Calculated properties

[r²SCAN] TiNi8Ga3 [Pm, monoclinic]: average volume per atom = 11.5 Å³/atom
[r²SCAN] ScBeSi [P63/mmc, hexagonal]: formation enthalpy = -0.63 eV/atom
[HSE06, on the structure from r²SCAN] Ti2RuO6 [P42/mnm]: ion-clamped dielectric constant = 7.07
[isotropic Eliashberg theory in r²SCAN] La2Y [Cmcm], spin-orbit: if heavy (remark: relaxed again to a volume 8% larger than its try's): isotropic Eliashberg T_c (r2SCAN, SOC-corrected where applicable) = 6.7 K
[a learned potential, on a structure that the potential relaxed and DFT didn't] Y2H3Se [P-3m1]: mean atomic volume of the structure optimised with a machine-learned potential and not with DFT = 13.30 Å³/atom, MLIP formation energy (MLIP-relaxed structure, no DFT relaxation) = -1.076 eV/atom, machine-learned force field energy above the hull of competing phases (MLFF-optimised geometry, not optimised by DFT) = 152 meV atom⁻¹
[HSEsol] ZnSb2 [P41212, tetragonal]: theoretical smallest direct band-gap energy E_g,dir = 1.41 eV, mass per unit volume = 5.63 g/cm^3, energy relative to competing phases = 8 meV atom⁻¹
[r²SCAN] (01-15)-oriented Tl2BiInSe4 surface [R-3m, rhombohedral]: surface formation energy = 0.27 J m⁻²
[r²SCAN] Ag2PtO3 [Cm, monoclinic]: formation enthalpy = -0.38 eV/atom